When Ga₂AlInS₆ (space group R3) is calculated with DFT-r2SCAN (remark: doubtful: it includes the strain energy of another functional's geometry), the energy relative to the composition-weighted average of GaAlS₃ and GaInS₃ in their R3̄ forms is 14.97 meV/atom.